decomposition of adsorbed Mo(HBr)(NH₂)Br₂ to adsorbed Mo(NH₂)Br₂ and HBr over the Mo/N-terminated (001) surface of β-Mo₂N by optB88-vdW//rev-vdW-DF2 (remark: this method puts whole depositions too far uphill) → reaction energy relative to isolated adsorbed species, without coadsorbate interactions -0.08 eV
clean (101) surface of anatase TiO₂ with 1.7 O nm⁻² exchanged for Br at a ratio of 2 Br per O, periodic surface cell, 1.16 nm² in area by r2SCAN+rVV10 → modification-induced vacuum level shift, measured against the potential deep inside the slab 0.75 eV
Ir(111)-(2×2)-O (θ = 1/4, fcc sites), N atom (bonded to O of the surface) of reacted NF3 (split into NO (with O from the slab, with no bond to the surface) and 3 × F (on Ir)), adsorbate coverage of 0.98 per nm² by PBEsol ΔSCF on r2SCAN+rVV10 geometries (remark: its lab check passed, but had no case like this; other products may be lower) → binding energy of the N 1s photoemission line (zero at the Fermi level, calibrated using one measured line) 400.71 eV
Mo(110), with half a layer of O in threefold hollows (2×1), reaction H2 → H* + H* (with one H going to the surface's O), 1.12 nm² cell by r2SCAN+rVV10 → net Bader charge of the reacting Mo atom at the TS 0.33 e, net Bader charge of the reacting O atom at the TS -1.10 e
Ge, nitrogen-carbon pair (NGe–CGe), at the measured lattice, charge -3, atom: C with 1 N at 1.24 Å and 2 Ge at 2.05 to 2.10 Å, part of the defect by HSE06 ΔSCF on r2SCAN geometries (remark: such values missed their lab check; one k-point can split like atoms by about 0.3 eV) → C 1s BE shift referenced to the carbon-on-germanium defect with charge 0 0.18 eV
Ga dangling-bond centre with two As and one O neighbours near the interface of Al₂O₃ and cation-terminated In₀.₅Ga₀.₅As(001), 0.5 Å into the In0.5Ga0.5As from interface 2, the lower cation-terminated (001) face of In0.5Ga0.5As against Al2O3, total charge +1, reaction: Ga-H → bare Ga + H in a nearby bond by DFT (r2SCAN) (remark: one path at one site in one model; the bonds that change differ from those named; the products have a lower arrangement; not checked against measurements) → reverse activation energy 0.22 eV
an O vacancy near the interface of amorphous Al2O3 on amorphous InGaZn4O7, 6.7 Å into the amorphous InGaZn4O7 from interface 2, total charge 0, reaction: the O vacancy + H2 → 2 H on its cations by r2SCAN+rVV10 (remark: one path at one site in one model; the products have a lower arrangement; not checked against measurements) → energy of the final state with respect to the neutral site plus free H₂ 0.42 eV
the gas-phase dissociative ionization e⁻ + Sr(O2CH)2 → Sr(O2CH)⁺ + O2CH + 2 e⁻ by PBE0-D3(BJ)//ωB97X-D3(BJ) (remark: not checked against measurements) → thermochemical threshold Eth(0 K) 10.57 eV
AlN (wurtzite), Be content 25% and Ti content 25% of cation sites, unstressed, disorder represented by a single Al₂₄Be₁₂Ti₁₂N₄₈ quasirandom cell by r2SCAN+rVV10 → effective coordination of N atoms 3.9, mean bond length of nitrogen atoms 1.870 Å
Sc-doped antipolar orthorhombic Pbca Hf₀.₅Zr₀.₅O₂ with 6.25% Sc on the cation sites and 1.56% charge-compensating O vacancies on the O sites, in-plane cell vectors of the polar phase's (001) plane scaled by 0% biaxial strain, own orientation of lowest energy, one special quasi-random Hf₁₅Zr₁₅Sc₂O₆₃ cell by DFT (r2SCAN) (remark: not checked against measurements) → ΔE vs. polar Pca21 film -8.4 meV per formula unit
gallium dangling bond back-bonded to three nitrogen atoms near the interface of SiO₂ on polar GaN faces, 0.7 Å deep in GaN, interface 1, Ga-face (0001) GaN/SiO₂ by hybrid DFT (HSE06) (remark: one site in one model; this method failed its lab check on Si and SiC) → vertical transition level relative to the valence band maximum of GaN, q = 0 → +1 1.85 eV, relaxation energy after the vertical transition from charge 0 to +1 1.15 eV, mass-weighted structural difference between the equilibrium geometries in charge states +1 and 0 4.1 amu^½ Å
amorphous In-Zn oxide (In:Zn = 1:1), O atom (neighbours Zn at 1.97 Å (which has 4 O), Zn at 1.99 Å (5 O), In at 2.21 Å (6 O), In at 2.29 Å (6 O); 2.65 Å from the defect) at interstitial H (charge 0; as H on metal; nearest metals Zn at 1.8 Å, Zn at 1.8 Å, Zn at 2.9 Å, Zn at 3.1 Å and In at 3.6 Å) by DFT (r2SCAN) (remark: a learned potential made the glass; this form is never the stable one in HSE06) → s-channel spin population in the atom's projector augmented-wave sphere 0.002 electrons, p component of the local spin magnetization in the PAW sphere 0.069 electrons